Crystal & System & Theory & net unpaired spin on all indium atoms combined [electrons] & net unpaired spin on all oxygen atoms combined [electrons] & net unpaired spin on all yttrium atoms combined [electrons] \\
\hline
c-In$_{2}$O$_{3}$ & substitutional Y on the In site, charge state +1, total spin 1/2, In site with CN = 6 (avg. In–O 2.19 Å), point group ≈ C2 & DD-PBE0 on HSE06 geometries & -0.04 & 1.04 & 0.00 \\